(100)-oriented ordered SnS0.5Se0.5 surface (No. 31), 4.1 Å thick
functional: HSE06
valence band maximum below the vacuum level: 5.3 eV

CsNaF2 (R-3m), (11-20) surface, 7.6 Å film
functional: HSEsol
valence band maximum below the vacuum level: 7.1 eV

(001)-oriented ordered Ge0.5Si0.5O2 surface (No. 14), 4.7 Å thick
functional: PBEsol+D3
valence band maximum below the vacuum level: 8.1 eV

potassium aluminum molybdenum oxide (KAlMo2O8) (No. 164), (10-10) facet, 4.9 Å thick
functional: HSE06@PBE
valence band maximum below the vacuum level: 7.5 eV

rock-salt LiCl (Fm-3m), (110) surface, 16.1 Å film
functional: PBEsol
valence band maximum below the vacuum level: 6.7 eV

(001)-oriented monoclinic GaAlO3 surface, 22.4 Å thick
functional: PBE+D4
valence band maximum below the vacuum level: 7.2 eV

diamond cubic Si (Fd-3m), (001) surface, 9.6 Å film, hydrogen-capped
functional: HSEsol
valence band maximum below the vacuum level: 5.6 eV

(100)-oriented ordered Cd0.5Hg0.5S surface (No. 29), 10.8 Å thick
functional: PBEsol
valence band maximum below the vacuum level: 5.7 eV